Computed values

DFT (PBEsol) run on HfMnFe (No. 74) finished: density = 11.84 g/cm³, states at Fermi level = 0.88 per eV per atom
r2SCAN+U run on Li4Mn5O11 (No. 2) finished: density = 4.23 g/cm³, energy above competing phases = 70 meV/atom
DFT (PBE) run on Zr2Fe3Sn (No. 166) finished: density = 7.98 g/cm³, energy above competing phases = 76 meV/atom, cohesive energy = 5.31 eV/atom, states at Fermi level = 0.49 per eV per atom
r2SCAN+D4 run on IrAsBr (No. 164) finished: density = 8.83 g/cm³, energy above competing phases = 82 meV/atom
DFT (PBE) run on ReO3 (No. 63) finished: density = 6.66 g/cm³, energy above competing phases = 192 meV/atom, cohesive energy = 5.78 eV/atom, states at Fermi level = 0.39 per eV per atom; vs experimental value: ReO3 (cubic, Pm-3m): density 7.424 g/cm³ (293 K, X-ray density)
r2SCAN+rVV10 run on Mo3Si4O8S6 (No. 189) finished: density = 3.58 g/cm³, energy above competing phases = 42 meV/atom, cohesive energy = 5.87 eV/atom
DFT (PBE) run on ScPtAl (No. 62) finished: density = 8.33 g/cm³, energy above competing phases = -91 meV/atom, cohesive energy = 5.51 eV/atom, states at Fermi level = 0.50 per eV per atom
DFT (r2SCAN) run on SiAsH (No. 148) finished: density = 3.20 g/cm³, energy above competing phases = 44 meV/atom, cohesive energy = 3.33 eV/atom
DFT (PBE) run on Cs2AgAsSe4 (Fddd) finished: density = 4.16 g/cm³, energy above competing phases = 14 meV/atom, cohesive energy = 2.79 eV/atom
r2SCAN+rVV10 run on BeBrF (Pnma) finished: density = 3.22 g/cm³, energy above competing phases = 8 meV/atom, cohesive energy = 4.41 eV/atom
DFT (r2SCAN) run on Hf3Ni3Bi4 (No. 220) finished: density = 12.91 g/cm³, energy above competing phases = 110 meV/atom, cohesive energy = 4.46 eV/atom
r2SCAN+U run on KCoSnO4 (No. 10) finished: density = 4.72 g/cm³, energy above competing phases = 22 meV/atom
HSEsol run on Cs2AgCl4 (No. 139) finished: density = 3.84 g/cm³, energy above competing phases = 20 meV/atom
DFT (r2SCAN) run on Bi2Mn2Te5 (No. 164) finished: density = 6.88 g/cm³, energy above competing phases = 37 meV/atom, cohesive energy = 2.86 eV/atom
DFT (PBE) run on LaOsC2 (No. 38) finished: density = 9.45 g/cm³, energy above competing phases = 135 meV/atom, cohesive energy = 7.15 eV/atom, states at Fermi level = 0.40 per eV per atom
r2SCAN+rVV10 run on NbVF6 (No. 148) finished: density = 4.01 g/cm³, energy above competing phases = 14 meV/atom, cohesive energy = 5.34 eV/atom
DFT (r2SCAN) run on ScNi2Al (Fm-3m) finished: density = 5.80 g/cm³, cohesive energy = 4.85 eV/atom, states at Fermi level = 0.541 per eV per atom
DFT (r2SCAN) run on Gd3Co7Ir2B6 (Cmmm) finished: density = 10.72 g/cm³, energy above competing phases = 37 meV/atom, cohesive energy = 5.82 eV/atom, states at Fermi level = 0.27 per eV per atom
DFT (r2SCAN) run on KMnTe2 (No. 119) finished: density = 4.31 g/cm³, energy above competing phases = 127 meV/atom, cohesive energy = 2.90 eV/atom, states at Fermi level = 0.38 per eV per atom
DFT (PBE) run on NaBH4 (P63mc) finished: density = 1.10 g/cm³, energy above competing phases = 32 meV/atom, cohesive energy = 3.03 eV/atom; vs experimental value: NaBH4 (Fm-3m): density 1.1 g/cm³
DFT-LDA run on HgPdF6 (No. 166) finished: density = 7.60 g/cm³
DFT (PBE) run on delta1-MoN finished: density = 8.97 g/cm³, cohesive energy = 6.10 eV/atom, states at Fermi level = 0.55 per eV per atom; vs experimental value: MoN (phase not stated): density 9180 kg/m³
r2SCAN+rVV10 run on Li2CaSnS4 (No. 121) finished: density = 2.97 g/cm³, energy above competing phases = 46 meV/atom, cohesive energy = 4.03 eV/atom
DFT (PBE) run on RbCrBr3 (Pm-3m) finished: density = 4.17 g/cm³, energy above competing phases = 70 meV/atom, cohesive energy = 2.91 eV/atom, states at Fermi level = 0.18 per eV per atom